Q: What does r²SCAN give for Mg$_{2}$Co$_{3}$MnS$_{8}$ (R$\bar{3}$m)?
A: The EFG V$_{zz}$ (Mg) is -0.16 ×10²¹ V/m², the EFG asymmetry parameter η at the Mg site is 0.00, the magnitude of e²qQ/h at the Mg site is 0.776 MHz, the position of the highest-frequency peak in the magnesium NQR spectrum is 0.233 MHz, the EFG V$_{zz}$ (Co) is 2.00 ×10²¹ V/m² and the EFG asymmetry parameter η at the Co site is 0.52.

Q: What does r2SCAN+U+rVV10 shifted to the HSE06 gap give for MgMn3I8 (R-3m)?
A: The long-wavelength refractive index is 2.14, the ε$_{∞}$ is 4.59, the refractive index at 589 nm is 2.22, the zero-frequency electronic birefringence Δn(0) is 0.052, the birefringence at 589 nm is 0.063 and the constringence is 20.

Task: estimate the HSE06 result for Pd3Ag4Au4 (Immm).
Answer: calculated VBM–CBM gap 0.0 eV

Task: estimate the r2SCAN+U result for Rb3NpF8 (I4/mmm).
Answer: calculated min. direct gap 1.62 eV and calculated E$_{g}$^SOC 1.55 eV

Task: estimate the r²SCAN result for Pt$_{2}$AgSn$_{4}$ (R$\bar{3}$m).
Answer: formation enthalpy -0.4 eV/atom

Q: What does r²SCAN give for NbV$_{2}$Fe$_{3}$ (P4/mmm)?
A: The log-log slope of magnetic moment versus volume is 2.57 and the bulk modulus (K) is 131 GPa.

Q: What does r2SCAN+rVV10 give for CsLiBaBr$_{4}$ (P2$_{1}$/m)?
A: The hole eff. mass (b direction) is 0.47 m_0, the m$_{h}$ at 20° to [100] is 14 m_0 and the m*$_{h}$ (∥ [101]) is 19 m_0.

Task: estimate the r²SCAN result for LaRhGe$_{2}$Si (I4mm).
Answer: EFG V$_{zz}$ (Ge) 13.9 ×10²¹ V/m², EFG asymmetry parameter η at the Ge site 0.10, magnitude of e²qQ/h at the Ge site 66.0 MHz, position of the highest-frequency peak in the germanium NQR spectrum 11.0 MHz, EFG V$_{zz}$ (Si) -3.39 ×10²¹ V/m² and EFG asymmetry parameter η at the Si site 0.00